First-principles data

the elementary step Ir(CH$_{2}$CHCH$_{2}$)$_{3}$* → Ir(CH$_{2}$CHCH$_{2}$)$_{2}$* + CH$_{2}$CHCH$_{2}$* on Ir(211) at an H precoverage of 5.5 nm⁻² (A = 1.82 nm²) was studied in harmonic transition-state theory on optB88-vdW//rev-vdW-DF2 (remark: the same calculation in rev-vdW-DF2 missed its lab check on clean surfaces' barriers; may be too fast, as any rise to the separated fragments isn't counted), where its log10 of the forward rate coefficient in s⁻¹ at 200 °C equals 10.6, its log10 of the forward rate coefficient in s⁻¹ at 300 °C equals 11.0 and its log10 of the forward rate coefficient in s⁻¹ at 400 °C equals 11.3. Within harmonic transition-state theory on rev-vdW-DF2, decomposition of surface-bound Ni(cyclo-CCHCHCHCH) to adsorbed Ni and adsorbed cyclo-CCHCHCHCH on nickel (111) (remark: this method missed its lab check on barriers; an adsorbate's ring lies on the surface, and has nearly left its metal; the saddle has no imaginary mode on a rigid slab) is found to have a log10 of the forward rate coefficient in s⁻¹ at 200 °C of 4.2, a log10 of the forward rate coefficient in s⁻¹ at 300 °C of 5.7 and a log10 of the forward rate coefficient in s⁻¹ at 400 °C of 6.7. Within harmonic transition-state theory on RPBE//rev-vdW-DF2, the reaction Rh(CH2CHCHCH2)(Cp)* → Rh(cyclo[CCHCHCHCH])(CH2CHCHCH2)* + H* on Rh(100) (remark: an adsorbate's ring lies on the surface, and has nearly left its metal; it probably has a faster way to split) is found to have a log10 of the forward rate coefficient in s⁻¹ at 200 °C of 8.1, a log10 of the forward rate coefficient in s⁻¹ at 300 °C of 8.9, a log10 of the forward rate coefficient in s⁻¹ at 400 °C of 9.5 and a lg(k$_{rev}$/s⁻¹) at 300 °C, site-normalised, unit coverages of 0.8. the reaction AlH3(N(CH3)3)* → AlH3* + N(CH3)3* on Al-terminated Al3Ti(110) precovered with 17.9 Ti per nm² (A = 1.4 nm²) was studied in harmonic transition-state theory on optB88-vdW//rev-vdW-DF2 (remark: the same calculation in rev-vdW-DF2 missed its lab check on clean surfaces' barriers; the program warned about an electronic state; an adsorbed state may be short-lived; it may split as it lands; the surface itself rearranges; may be too fast, as any rise to the separated fragments isn't counted; further bonds break past the saddle), where its log10 of the forward rate coefficient in s⁻¹ at 200 °C equals 5.8, its log10 of the forward rate coefficient in s⁻¹ at 300 °C equals 7.3 and its log10 of the forward rate coefficient in s⁻¹ at 400 °C equals 8.3. Within harmonic transition-state theory on rev-vdW-DF2, the reaction Si2H6* → 2 SiH3* on Si-terminated C54-TiSi2(111) precovered with 3.9 (Cp) per nm² (1.82 nm² cell) (remark: this method missed its lab check on clean surfaces' barriers; the layer has a lower arrangement that the search missed) is found to have a log10 of the forward rate coefficient in s⁻¹ at 200 °C of -2.3, a log10 of the forward rate coefficient in s⁻¹ at 300 °C of -0.2, a log10 of the forward rate coefficient in s⁻¹ at 400 °C of 1.4 and a log10 γ (reaction probability per gas-phase collision with the surface, no blocking by the layer, 300 °C) of -12.9. Within harmonic transition-state theory on rev-vdW-DF2, the dissociation step N$_{2}$H$_{4}$(ad) → 2 NH$_{2}$(ad) on Mo(110) initially covered with 2.3 × 10¹⁴ acac per cm² (1.75 nm² cell, acac: acetylacetonate) (remark: this method missed its lab check on clean surfaces' barriers; the layer has a lower arrangement that the search missed) is found to have a log10 of the forward rate coefficient in s⁻¹ at 200 °C of 10.0, a log10 of the forward rate coefficient in s⁻¹ at 300 °C of 10.6 and a log10 of the forward rate coefficient in s⁻¹ at 400 °C of 11.1. the reaction Ru(CO)4* → Ru(CO)3* + CO* on Ru(0001) precovered with 7.9 CO per nm² (1.02 nm² cell) was studied in harmonic transition-state theory on rev-vdW-DF2 (remark: this method missed its lab check on clean surfaces' barriers; a ligand is bound by another atom than usual; only an estimate, as no saddle converged; may be too fast, as any rise to the separated fragments isn't counted), where its log10 of the forward rate coefficient in s⁻¹ at 200 °C equals 9.6, its log10 of the forward rate coefficient in s⁻¹ at 300 °C equals 10.1 and its log10 of the forward rate coefficient in s⁻¹ at 400 °C equals 10.5. Within harmonic transition-state theory on rev-vdW-DF2, the reaction Ni(CH2CHCH2)(Cp)* → Ni(cyclo[CCHCHCHCH])(CH2CHCH2)* + H* on Ni-terminated δ-Ni2Si(100) (axes b < a < c) precovered with 7.6 H per nm² (1.05 nm² cell) (remark: this method missed its lab check on clean surfaces' barriers; the layer rearranges into a higher form than its reference, and a lower one may exist; an adsorbate's ring lies on the surface, and has nearly left its metal; DFT didn't follow the whole path; may be too fast, as any rise to the separated fragments isn't counted) is found to have a log10 of the forward rate coefficient in s⁻¹ at 200 °C of 0.9, a log10 of the forward rate coefficient in s⁻¹ at 300 °C of 3.1 and a log10 of the forward rate coefficient in s⁻¹ at 400 °C of 4.7. Within harmonic transition-state theory on rev-vdW-DF2, the reaction Hf(N(CH3)2)4(NH)* → Hf(N(CH3)2)3(NH)* + N(CH3)2* on Hf/N-terminated HfN(100) (remark: this method missed its lab check on barriers) is found to have a log10 of the forward rate coefficient in s⁻¹ at 200 °C of 6.9, a log10 of the forward rate coefficient in s⁻¹ at 300 °C of 8.1, a log10 of the forward rate coefficient in s⁻¹ at 400 °C of 8.8 and a lg(k$_{rev}$/s⁻¹) at 300 °C, site-normalised, unit coverages of 2.6. cleavage of one Al–N(CH$_{3}$)$_{2}$ bond in adsorbed Al(N(CH$_{3}$)$_{2}$)3 to give Al(N(CH$_{3}$)$_{2}$)2* + N(CH$_{3}$)$_{2}$* on the Al-terminated RuAl(100) slab precovered by 11.2 F atoms per nm² (A = 1.61 nm²) was studied in harmonic transition-state theory on r2SCAN+rVV10//rev-vdW-DF2 (remark: the same calculation in rev-vdW-DF2 missed its lab check on clean surfaces' barriers; the layer rearranges into a higher form than its reference, and a lower one may exist; the barrier may be too high, as the path starts above the reactants' lowest state; the search may have missed a lower arrangement of the layer; may be too fast, as any rise to the separated fragments isn't counted), where its log10 of the forward rate coefficient in s⁻¹ at 200 °C equals -0.3, its log10 of the forward rate coefficient in s⁻¹ at 300 °C equals 2.4 and its log10 of the forward rate coefficient in s⁻¹ at 400 °C equals 4.4. CH$_{2}$CHCH$_{2}$(ads) → CH$_{2}$CCH$_{2}$(ads) + H(ads) on NiSi$_{2}$(111) (Si termination, Ni precoverage 15.6 nm⁻²) (A = 1.15 nm²) was studied in harmonic transition-state theory on r2SCAN+rVV10//rev-vdW-DF2 (remark: the same calculation in rev-vdW-DF2 missed its lab check on clean surfaces' barriers), where its log10 of the forward rate coefficient in s⁻¹ at 200 °C equals 3.8, its log10 of the forward rate coefficient in s⁻¹ at 300 °C equals 5.4, its log10 of the forward rate coefficient in s⁻¹ at 400 °C equals 6.5 and its lg(k$_{rev}$/s⁻¹) at 300 °C, site-normalised, unit coverages equals 11.9. Within harmonic transition-state theory on r2SCAN+rVV10//rev-vdW-DF2, cyclo[CH$_{2}$CH$_{2}$CH$_{2}$CH$_{2}$CH](ads) → cyclo[CH$_{2}$CH$_{2}$CH$_{2}$CHCH](ads) + H(ads) over Al-terminated NiAl (100) (remark: the same calculation in rev-vdW-DF2 missed its lab check on barriers) is found to have a log10 of the forward rate coefficient in s⁻¹ at 200 °C of 3.7, a log10 of the forward rate coefficient in s⁻¹ at 300 °C of 5.3, a log10 of the forward rate coefficient in s⁻¹ at 400 °C of 6.5 and a lg(k$_{rev}$/s⁻¹) at 300 °C, site-normalised, unit coverages of 0.4. Within harmonic transition-state theory on optB88-vdW//rev-vdW-DF2, the dissociation of adsorbed SiCl$_{4}$ into adsorbed SiCl$_{3}$ and Cl on PF$_{3}$-precovered Ni/Si-terminated NiSi(111) (2.6 PF$_{3}$/nm²) (A = 1.16 nm²) (remark: the same calculation in rev-vdW-DF2 missed its lab check on clean surfaces' barriers; may be too fast, as any rise to the separated fragments isn't counted) is found to have a log10 of the forward rate coefficient in s⁻¹ at 200 °C of 4.4, a log10 of the forward rate coefficient in s⁻¹ at 300 °C of 5.7, a log10 of the forward rate coefficient in s⁻¹ at 400 °C of 6.6 and a log10 γ (reaction probability per gas-phase collision with the surface, no blocking by the layer, 300 °C) of -5.6. the reaction OH* → H* + O* on Al/Cu-terminated θ-CuAl2(101) was studied in harmonic transition-state theory on RPBE//rev-vdW-DF2, where its log10 of the forward rate coefficient in s⁻¹ at 200 °C equals 1.8, its log10 of the forward rate coefficient in s⁻¹ at 300 °C equals 3.7, its log10 of the forward rate coefficient in s⁻¹ at 400 °C equals 5.0 and its lg(k$_{rev}$/s⁻¹) at 300 °C, site-normalised, unit coverages equals 0.4. SiH$_{2}$I$_{2}$* → SiH$_{2}$I* + I* on Co/Si-terminated CoSi(100) with 3.2 Me-amd per nm² (1.56 nm² cell, Me-amd: N,N'-dimethylacetamidinate) was studied in harmonic transition-state theory on optB88-vdW//rev-vdW-DF2 (remark: the same calculation in rev-vdW-DF2 missed its lab check on clean surfaces' barriers; it may split as it lands; the layer has a lower arrangement that the search missed; the saddle has no imaginary mode on a rigid slab; the saddle is mainly another motion than the bond's breaking), where its log10 of the forward rate coefficient in s⁻¹ at 200 °C equals 6.9, its log10 of the forward rate coefficient in s⁻¹ at 300 °C equals 7.8 and its log10 of the forward rate coefficient in s⁻¹ at 400 °C equals 8.4. Within harmonic transition-state theory on RPBE//rev-vdW-DF2, the reaction CH3Br* → CH3* + Br* on Si-terminated HfSi(210) (axes b < c < a) is found to have a log10 of the forward rate coefficient in s⁻¹ at 200 °C of 4.6, a log10 of the forward rate coefficient in s⁻¹ at 300 °C of 6.0, a log10 of the forward rate coefficient in s⁻¹ at 400 °C of 7.0, a lg(k$_{rev}$/s⁻¹) at 300 °C, site-normalised, unit coverages of -2.1 and a reactive sticking coefficient at 300 °C (log10) of -6.9. the dissociation SiCl$_{4}$* → SiCl$_{3}$* + Cl* on the mixed Ru/Si-terminated RuSi(110) surface (CsCl structure) precovered with 16.5 Ru atoms per nm² (A = 0.97 nm²) was studied in harmonic transition-state theory on r2SCAN+rVV10//rev-vdW-DF2 (remark: the same calculation in rev-vdW-DF2 missed its lab check on clean surfaces' barriers; the program warned about an electronic state; the saddle is mainly another motion than the bond's breaking; may be too fast, as any rise to the separated fragments isn't counted; DFT didn't follow the whole path; further bonds break past the saddle), where its log10 of the forward rate coefficient in s⁻¹ at 200 °C equals 11.6, its log10 of the forward rate coefficient in s⁻¹ at 300 °C equals 11.8, its log10 of the forward rate coefficient in s⁻¹ at 400 °C equals 11.8 and its reactive sticking coefficient at 300 °C (log10) equals 0.0. Within harmonic transition-state theory on optB88-vdW//rev-vdW-DF2, Al(C$_{2}$H$_{5}$)$_{3}$Cl_ads + Cu_ads → Al(C$_{2}$H$_{5}$)$_{2}$Cl_ads + Cu(C$_{2}$H$_{5}$)_ads on the η2-CuAl(001) surface (axes b < c < a) terminated by both Al and Cu (remark: the same calculation in rev-vdW-DF2 missed its lab check on barriers; the saddle is only one stage's, and another may be higher; DFT didn't follow the whole path) is found to have a log₁₀(k$_{1}$/s⁻¹), forward step, per site with θ = 1 for each adsorbed reactant, T = 200 °C of 6.2, a log₁₀(k$_{1}$/s⁻¹), forward step, per site with θ = 1 for each adsorbed reactant, T = 300 °C of 7.4, a log₁₀(k$_{1}$/s⁻¹), forward step, per site with θ = 1 for each adsorbed reactant, T = 400 °C of 8.2 and a lg(k$_{rev}$/s⁻¹) at 300 °C, site-normalised, unit coverages of 1.7. the reaction CH3N(CH3)CH2CH2NCH3* → CH3N(CH3)CH2CH2NCH2* + H* on Al-terminated Ni2Al3(10-11) was studied in harmonic transition-state theory on rev-vdW-DF2 (remark: this method missed its lab check on barriers; the barrier may be too low, as DFT didn't follow the whole path), where its log10 of the forward rate coefficient in s⁻¹ at 200 °C equals 2.8, its log10 of the forward rate coefficient in s⁻¹ at 300 °C equals 4.6, its log10 of the forward rate coefficient in s⁻¹ at 400 °C equals 5.8 and its lg(k$_{rev}$/s⁻¹) at 300 °C, site-normalised, unit coverages equals 2.1. Si$_{2}$H$_{6}$* → SiH$_{3}$SiH$_{2}$* + H* on O-precovered, Si-terminated tetragonal WSi$_{2}$(112) (12.9 O/nm²) (A = 1.24 nm²) was studied in harmonic transition-state theory on r2SCAN+rVV10//rev-vdW-DF2 (remark: the same calculation in rev-vdW-DF2 missed its lab check on clean surfaces' barriers; the surface itself rearranges; may include a further rebuilding of the surface), where its log10 of the forward rate coefficient in s⁻¹ at 200 °C equals -0.5, its log10 of the forward rate coefficient in s⁻¹ at 300 °C equals 1.9, its log10 of the forward rate coefficient in s⁻¹ at 400 °C equals 3.5, its lg(k$_{rev}$/s⁻¹) at 300 °C, site-normalised, unit coverages equals -0.5 and its log10 γ (reaction probability per gas-phase collision with the surface, no blocking by the layer, 300 °C) equals -9.1. the reaction CH3C(CH)O* → CH3C(C)O* + H* on Pt(111) was studied in harmonic transition-state theory on optB88-vdW//rev-vdW-DF2 (remark: the same calculation in rev-vdW-DF2 missed its lab check on barriers), where its log10 of the forward rate coefficient in s⁻¹ at 200 °C equals 6.6, its log10 of the forward rate coefficient in s⁻¹ at 300 °C equals 7.9, its log10 of the forward rate coefficient in s⁻¹ at 400 °C equals 8.9 and its lg(k$_{rev}$/s⁻¹) at 300 °C, site-normalised, unit coverages equals 4.9. Within harmonic transition-state theory on r2SCAN+rVV10//rev-vdW-DF2, the reaction Co(iPr-amd)2* → Co(CH3CH(CH3)NC(CH2)NCH(CH3)CH3)(iPr-amd)* + H* on Si-terminated CoSi2(111) precovered with 4.0 I per nm² (1.49 nm² cell, iPr-amd: N,N'-diisopropylacetamidinate) (remark: the same calculation in rev-vdW-DF2 missed its lab check on clean surfaces' barriers; may be too fast, as any rise to the separated fragments isn't counted; may be bound too weakly, as this method favours another spin) is found to have a log10 of the forward rate coefficient in s⁻¹ at 200 °C of -6.4, a log10 of the forward rate coefficient in s⁻¹ at 300 °C of -3.2 and a log10 of the forward rate coefficient in s⁻¹ at 400 °C of -1.0. Within harmonic transition-state theory on r2SCAN+rVV10//rev-vdW-DF2, the elementary step ZrBr$_{4}$(ads) + SiI$_{3}$(ads) → ZrBr$_{3}$(ads) + SiBrI$_{3}$(ads) on Si-terminated ZrSi$_{2}$(021) (c < a < b axis setting) (remark: the same calculation in rev-vdW-DF2 missed its lab check on barriers; only an estimate, as no saddle converged) is found to have a log₁₀(k$_{1}$/s⁻¹), forward step, per site with θ = 1 for each adsorbed reactant, T = 200 °C of 2.8, a log₁₀(k$_{1}$/s⁻¹), forward step, per site with θ = 1 for each adsorbed reactant, T = 300 °C of 4.8 and a log₁₀(k$_{1}$/s⁻¹), forward step, per site with θ = 1 for each adsorbed reactant, T = 400 °C of 6.2. Si$_{2}$Cl$_{6}$(ads) → SiCl$_{2}$SiCl$_{3}$(ads) + Cl(ads) on Mo$_{3}$Si(110) (Si termination, Br precoverage 5.9 nm⁻²) (A = 1.35 nm²) was studied in harmonic transition-state theory on RPBE//rev-vdW-DF2 (remark: DFT didn't follow the whole path; may be too fast, as any rise to the separated fragments isn't counted; the reactant is unbound in this method, so this means little), where its log10 of the forward rate coefficient in s⁻¹ at 200 °C equals -11.9, its log10 of the forward rate coefficient in s⁻¹ at 300 °C equals -7.7 and its log10 of the forward rate coefficient in s⁻¹ at 400 °C equals -4.8.